Computed values

hybrid DFT (HSE06) predicts that NaBaZrNbO6 (F-43m) has a calculated largest energy gap near the Fermi level of 3.757 eV and a calculated electronic gap between occupied and empty levels of 3.757 eV.

DFT (PBEsol) predicts that a (001) slab of Al1 Ni4 (film thickness ~7 Å) has a lattice constant a of 5.518 Å, a unit-cell parameter b of 7.804 Å, an average nearest-neighbor distance of 2.426 Å and a geometric thickness (center to center of the outermost atoms) of 5.360 Å.